Calculated properties

At the HSE06 with independent particles level, YLuO3 (#194) shows a Abbe number on HSE06's bands of 47.1, an electronic permittivity by independent particles on HSE06's bands of 3.50 and an absorption coefficient at 193 nm on HSE06's bands of 5.72 per μm.